{"formula": "Hf3SnO8", "sg": "P-1", "case": "partner: Al(111), face: (1 0 0)", "xc": "r²SCAN+rVV10 with HSE06's edges", "Schottky barrier for electrons against Al(111) by r2SCAN+rVV10 with HSE06's edges [eV]": 1.05, "Schottky barrier for holes against Al(111) by r2SCAN+rVV10 with HSE06's edges [eV]": 3.98}